DFT results

AgCu7, (100) slab, about 7 Å thick, with Rh for the outermost Ag; N12-SX; computed band gap: 0.00 eV
LiSrBi in P4/nmm; PET-MAD-S 1.6 (machine-learned potential); bulk modulus: 28 GPa
TiWSi in Pnma, neutral Si vacancy, 24-atom cell; r²SCAN-L; density of states within about 0.4 eV of the Fermi level: 0.537 states/eV per atom
TiMo2Si2C5 in P3m1, neutral C vacancy (VC) (site 1 of 5), 40-atom cell; r²SCAN; density of states within about 0.4 eV of the Fermi level: 0.474 states/eV per atom
Al4Si(0 0 1) in I4/m, 14.1 Å film; HSE06; computed band gap: 0.00 eV
ScPdIn2 in C2/m, Pb incorporated on the In sublattice (PbIn) (12-fold site), 1 in 16; SOGGA (remark: doubtful: it includes the strain energy of another functional's geometry); substitution energy: 0.28 eV
FeCo2Ni in P3m1, Zn incorporated on the Co sublattice (ZnCo) (site 2 of 6), 16.7% Zn; GGA-PBEsol (remark: doubtful); lattice constant a: 2.466 Å; lattice constant c: 23.98 Å; mean distance from the doped site to its 12 nearest neighbours: 2.506 Å; change in volume per atom: 1.690 %
Cd4HgS2Se3 in Cm; BLYP+D3; hole mass (harmonic mean over directions): 0.141 m_e
CaMg2Zn9(1 0 0) in C2/m, 8.5 Å film; HSEsol; density of states within about 0.2 eV of the Fermi level: 0.305 states/eV per atom
Zr3SSe5 in P31m, two-dimensional crystal, 2 layers; r²SCAN+D3(BJ); cleavage energy: 0.35 J/m²
In2Al2PAs3(11-20) in P3m1, 4.1 Å film; HSE06; computed smallest direct gap: 2.718 eV
RuB in P-6m2, Li incorporated on the Ru sublattice (LiRu), 1 in 18; r²SCAN+SOC (remark: doubtful: it includes the strain energy of another functional's geometry); substitution energy: 2.33 eV